Formula & Space group & Functional & Result \\
\hline
Ni2RuIr & I-4m2, #119 & r2SCAN & imaginary part of the interband dielectric function at 3 eV 19; imaginary part of the interband dielectric function at 5 eV 5.6 \\
Y2Zn4Ga3Al & P-4m2, #115 & r2SCAN & imaginary part of the interband dielectric function at 0.5 eV 29; imaginary part of the interband dielectric function at 0.75 eV 20; imaginary part of the interband dielectric function at 1 eV 25; imaginary part of the interband dielectric function at 1.25 eV 28; imaginary part of the interband dielectric function at 1.5 eV 31; imaginary part of the interband dielectric function at 2 eV 24 \\
Ba3Zn2Ge3 & Cmcm & r2SCAN & imaginary part of the interband dielectric function at 0.5 eV 4.9; imaginary part of the interband dielectric function at 0.75 eV 6.9; imaginary part of the interband dielectric function at 1 eV 14; imaginary part of the interband dielectric function at 1.25 eV 21; imaginary part of the interband dielectric function at 1.5 eV 20; imaginary part of the interband dielectric function at 2 eV 25 \\
MnAu3Zn4 & I4/mmm, #139 & r2SCAN & imaginary part of the interband dielectric function at 0.5 eV 41; imaginary part of the interband dielectric function at 0.75 eV 23; imaginary part of the interband dielectric function at 1 eV 19; imaginary part of the interband dielectric function at 1.25 eV 18; imaginary part of the interband dielectric function at 1.5 eV 21; imaginary part of the interband dielectric function at 2 eV 17 \\
Ca2Ir3ZnAl4 & P-4m2, #115 & r2SCAN & imaginary part of the interband dielectric function at 0.5 eV 97; imaginary part of the interband dielectric function at 0.75 eV 64; imaginary part of the interband dielectric function at 1 eV 47; imaginary part of the interband dielectric function at 1.25 eV 32; imaginary part of the interband dielectric function at 1.5 eV 24; imaginary part of the interband dielectric function at 2 eV 15 \\
CrFe2Ni9 & P4/mmm & r2SCAN & imaginary part of the interband dielectric function at 0.5 eV 54; imaginary part of the interband dielectric function at 0.75 eV 70; imaginary part of the interband dielectric function at 1 eV 40; imaginary part of the interband dielectric function at 1.25 eV 45; imaginary part of the interband dielectric function at 1.5 eV 43; imaginary part of the interband dielectric function at 2 eV 32 \\
YPt2Zn3 & Immm, #71 & r2SCAN & imaginary part of the interband dielectric function at 0.5 eV 101; imaginary part of the interband dielectric function at 0.75 eV 84; imaginary part of the interband dielectric function at 1 eV 49; imaginary part of the interband dielectric function at 1.25 eV 30; imaginary part of the interband dielectric function at 1.5 eV 22; imaginary part of the interband dielectric function at 2 eV 14 \\
YPd2Zn5 & Immm, #71 & r2SCAN & imaginary part of the interband dielectric function at 3 eV 7.5; imaginary part of the interband dielectric function at 5 eV 5.8 \\